First-principles data

| crystal | space group | system | method | density of states within about 0.4 eV of the Fermi level [states/eV per atom] |
|---|---|---|---|---|
| Tl2PbSe3 | P-1 | on the lattice of Tl2SnSe3 | DFT (PBEsol) | 0.359 |